Computed values

Task: estimate the HSEsol result for a substitutional tin impurity at the antimony site in In2AlP2Sb (Cm) (on 1 of 5 sublattice sites).
Answer: highest spin magnetic moment among all atomic sites 0.144 μB

Q: What does PBEsol+SOC give for SrIr2O6 (P-31m)?
A: The highest spin magnetic moment among all atomic sites is 0.004 μB.